formula	symmetry	case	theory	remark	result	measured
V2Ru	P-3m1	-	r2SCAN+D3(BJ)-ATM+SOC	-	average DOS within approximately ±0.2 eV of the Fermi level 0.511 states/eV per atom	-
CaZrIr2	P4/mmm	neutral Ca-on-Zr antisite, 32-atom cell, from the pure elements	r2SCAN+SOC	-	E_f 2.31 eV	-
Ca₃Pt₄Ga₂	C2/m	-	DFT (PBEsol)	-	E_f -0.86 eV atom⁻¹	-
2H-AgAlO₂	-	Nb_Ag, 1 in 8	SCAN+rVV10	-	net spin magnetic moment per cell 2.001 Bohr magnetons; largest local magnetic moment (spin contribution) 1.110 Bohr magnetons	-
SrMgNiGa	R3m	-	HSE06 hybrid DFT	-	average DOS within approximately ±0.4 eV of the Fermi level 0.479 states/eV per atom	-
Mg₂ScPd₂	P-3m1	(10-10) face, 11.7 Å film	r2SCAN+SOC	doubtful: it includes the strain energy of another functional's geometry	surface energy 1.28 J/m^2	-
InAlPSb	Cc	-	r2SCAN meta-GGA	-	hole effective mass (harmonic mean over directions) 0.191 mₑ	-
anticotunnite Li₂O	-	(001) face, 8.7 Å film	HSE06 hybrid DFT	-	calculated bandgap 3.83 eV	bulk Li2O (Fm-3m): band gap = 8.0 eV (single crystal)
BaZrP2	R-3m	(11-20) surface, 7.8 Å film	r2SCAN+SOC	doubtful: it includes the strain energy of another functional's geometry	surface energy 0.79 J/m^2	-
In2GaAsSb2	I-4m2	(100) surface, 6.6 Å film	mBEEF	-	EA 4.57 eV	-
GeP	P-3m1	sheet, 2 layers	MACE-MPA-0+D3(BJ) (machine-learned potential)	-	energy of cleavage 0.60 J/m^2	-
K₂NiO₂	I4/mmm	(110) face, 11.1 Å film	HISS	-	EA 0.90 eV	-
BeCd4Se5	I-4	P substituting for Se (next to 4 Cd), 1 in 15	r2SCAN meta-GGA	-	unit cell dimension a 9.329 Å; cell parameter along the c axis 5.929 Å; mean dopant–neighbour distance over the 4 closest atoms 2.501 Å; ΔV_atom/V_atom -0.674 %	-
K₂SrCd₂O₄	C2/m	Ba_K, 1 in 6	r2SCAN+SOC	-	ΔE_sub -1.71 eV	-
Ba₄Ca₅	I4/mmm	Sr_Ba, 1 in 12	r2SCAN meta-GGA	-	ΔE_sub -0.05 eV	-
Sn₂Si₃C₂Ge₃	C2	Sb_Sn, 1 in 6	DFT (PBEsol)	-	ΔE_sub 0.47 eV	-
W₂Mo	Cmcm	(001) face, 4.5 Å film	r2SCAN meta-GGA	-	average nearest-neighbor distance 2.586 Å; film thickness t from the outermost nuclear positions 2.132 Å; minimum nearest-neighbour distance 2.585 Å	-
Sr₂Au₆AgZn	C2/m	-	r2SCAN+rVV10+SOC	-	average DOS within approximately ±0.4 eV of the Fermi level 0.350 states/eV per atom	-
Na₃NbSe₄	I-43m	-	TASK	-	average electron effective mass 1.10 mₑ	-
SrMgGe	Pnma	(001) surface, 12.7 Å film	r2SCAN+D3(BJ)	-	surface energy 0.92 J/m^2	-
tetragonal SiS2	I-42d	Rh substituting for Si, 1 in 8	PBEsol+SOC	-	net spin magnetic moment per cell 0.995 Bohr magnetons; largest local magnetic moment (spin contribution) 0.402 Bohr magnetons; maximum absolute site-resolved orbital moment m_orb 0.002 Bohr magnetons	-
GaAl₂AsSb₂	I-4m2	-	r2SCAN meta-GGA	-	V/N 27.0 Å3/atom	-
RuPtNi₂Al₄	P4/mmm	Cu_Ni (site 1 of 2), 1 in 8	DFT-LDA	-	average DOS within approximately ±0.4 eV of the Fermi level 0.380 states/eV per atom	-
CrB₂	P6₃/mmc	Bᵢ⁰, 48-atom cell, Cr-rich	DFT (PBEsol)	-	E_f 2.05 eV	-